With PET-OMat-S (machine-learned potential), we obtain for Fe3Ti2Y (P4/mmm, #123) (remark: without LO-TO splitting) a highest optical phonon frequency at Γ of 329 cm-1. With HSE06 hybrid DFT, we obtain for CdLi2SnTe4 (I-42m, #121) an enthalpy of formation of -0.7 eV per atom.